DFT results

[optPBE-vdW] Mg₄SeSTe₂ [#39]: volume = 29 Å³/atom
[PET-OMAD-S (machine-learned potential)] Al₂PtIrMg₄ [#187]: bulk modulus = 94 GPa